First-principles data

## MgZnCdSe3 (space group P21)
DFT (PBEsol) results
cell volume per atom: 25.4 Å³/atom

## V4InSiC2 (space group P-6m2)
MACE-MPA-0 (machine-learned potential) results
formation energy: -0.46 eV atom⁻¹

## C3Si2 (space group I41/amd)
AM05 results
remark: doubtful: it includes the strain energy of another functional's geometry
formation energy: 0.60 eV atom⁻¹

## hexagonal SnCo3Ge2 (space group P6/mmm)
MACE-MPA-0 (machine-learned potential) results
formation energy: -0.25 eV atom⁻¹

## B2NP (space group I-42d)
DFT (PBEsol) results
S-wave velocity of the polycrystalline material: 8.321 km/s
Debye temperature from elastic wave velocities: 1333 K

## trigonal Pb3HgS2Te2 (space group P3m1)
DFT-LDA results
lowest optical-branch frequency at the BZ center (negative for an imaginary mode): 17.09 cm-1

## rhombohedral K2PbHgCl6 (space group R3)
WC results
theoretical bandgap energy: 1.73 eV

## cubic ZrHfRu2 (space group Fm-3m), with the lattice vectors of ZrNbRu2
DFT (PBEsol) results
density of states within about 0.2 eV of the Fermi energy: 0.227 states/eV per atom
mean magnitude of the group velocity on the Fermi surface: 5.050 10⁵ m/s
Drude plasma energy ħω_p averaged over directions: 4.689 eV
(ρλ)_avg over directions: 17.78 10⁻¹⁶ Ω m²

## rhombohedral Na5LiO6 (space group R32)
HSE06 hybrid DFT results
formation energy: -1.05 eV atom⁻¹

## rhombohedral GeHfO3 (space group R3m)
B3PW91 results
theoretical bandgap energy: 5.19 eV

## monoclinic TiSnPt2S7Te (space group Cm)
MACE-MPA-0+D3(BJ) (machine-learned potential) results
bulk elastic modulus: 55 GPa

## orthorhombic Ga3NSb2 (space group F222)
r2SCAN meta-GGA results
cell volume per atom: 21.9 Å³/atom

## cubic MoNb (space group Fd-3m), with the lattice vectors of TaNb
TM results
density of states within about 0.2 eV of the Fermi energy: 0.798 states/eV per atom

## cubic ScCdPd4 (space group F-43m)
MACE-MPA-0 (machine-learned potential) results
cell volume per atom: 17.6 Å³/atom

## monoclinic Ag3BiSe4 (space group C2/m)
WC results
density of states within about 0.2 eV of the Fermi energy: 0.383 states/eV per atom

## trigonal RbNaZn2Sb2 (space group P-3m1)
PBEsol+D3 results
remark: doubtful: it relaxed to a cell whose proportions differ from the given one's by over 8%
formation energy: -0.29 eV atom⁻¹